alpha-aluminium oxide, Si substitutional on Al paired with a Cl substitutional on O, charge state 0 by r2SCAN -> Bader charge on a single Al atom at 3.2 Å from the defect centre 2.51 e, Bader charge on a single O atom at 3.4 Å from the defect centre -1.68 e, Bader charge on a single Al atom at 3.5 Å from the defect centre 2.49 e, Bader charge on a single Al atom at 3.7 Å from the defect centre 2.46 e, average Bader charge of 2 O atoms 3.7 Å from the defect center -1.68 e, Bader charge on a single O atom at 3.9 Å from the defect centre -1.68 e